Calculations on a Rh-for-Si substitution in orthorhombic silicon disulfide (10% Rh doping) with PBEsol+DMFT yield a largest lasting moment of a d shell in the paramagnet of 0.600 μB and a largest instantaneous moment of a d shell of 1.337 μB.